Calculated properties

HSE06 gives the LiCaBi (0 1 0) surface (Pnma) (11.7 Å thick film) (remark: doubtful: it includes the strain energy of another functional's geometry) a surface energy of 0.68 J/m2.
r2SCAN gives the Mg2La8In (0 0 1) surface (C2/m) (7.6 Å thick film) a mean distance to the nearest neighbour of 3.216 Å, a distance between the film's outermost nuclei of 6.374 Å and a shortest distance between two atoms of 3.058 Å.
MS-PBEl gives the HfTa5Mo4 (1 1 0) surface (P4/mmm) (9.1 Å thick film) a theoretical band gap of 0.00 eV.
r2SCAN+D4 gives the Sb_Te defect (site 5 of 6) in Mg3CdZn2Te6 (P1) (site fraction 1/24) (remark: doubtful: it includes the strain energy of another functional's geometry) a substitution energy of 2.22 eV.
LDA predicts that CoIr3Sb4P4 (P1) (remark: doubtful: it includes the strain energy of another functional's geometry) has a formation energy of -0.52 eV/atom.
r2SCAN predicts that the Ca2LaGa6 (10-10) surface (P6/mmm) (6.4 Å thick film) has a surface energy of 1.15 J/m2.
HSE06 predicts that Sc6WSi7 (C2/c) (two widely spaced dopants) (remark: doubtful: it includes the strain energy of another functional's geometry) has an interaction energy of the pair (negative for attraction) of -0.184 eV.
HSE06 gives the H_i^× defect in C15 YbFe2 (Fd-3m) (24 atoms per supercell) a density of states within about 0.4 eV of the Fermi level of 0.625 states/eV per atom, a spin polarisation near the Fermi level of -72.78 %, a net spin moment of the cell of 38.21 μB and a largest spin moment on one atom of 2.813 μB.
HSE06+D3(BJ) predicts that Hf2Te3SCl4 (Cm) has a theoretical band gap of 1.23 eV.
rev-vdW-DF2 predicts that Ta3Te2 (I4/mmm) has a density of states within about 0.4 eV of the Fermi level of 0.556 states/eV per atom.
HSE06 gives a neutral N-on-S antisite in Sc4SnN2S (P-6m2) (32-atom cell, from the pure elements) (remark: doubtful: it includes the strain energy of another functional's geometry) a formation energy of 1.65 eV.
mBEEF predicts that the I_Te defect in RbK2TeH (P4/mmm) (site fraction 1/8) has a theoretical widest gap near the Fermi level of 3.257 eV and a theoretical gap between filled and empty levels of 0.000 eV.
LDA predicts that the VCu2 (10-11) surface (P6/mmm) (10.0 Å thick film) has a work function of 4.85 eV.
r2SCAN predicts that the Mo_V defect in Ta2NbVN4 (P-6m2) (site fraction 1/4) has a lattice constant a of 2.909 Å, a lattice constant c of 11.32 Å, a mean distance from the doped site to its 6 nearest neighbours of 2.157 Å and a change in volume per atom of 0.792 %.
MACE-MPA-0 (machine-learned potential) predicts that the O_i^× defect in LiLuS2 (R-3m) (supercell size: 28 atoms, reference: pure elements) has a formation energy of -1.09 eV.
SevenNet-l3i5 (machine-learned potential) gives CsNaHgF6 (P312) (remark: doubtful: the cell is unstable against strain in DFT) a bulk modulus of 14 GPa.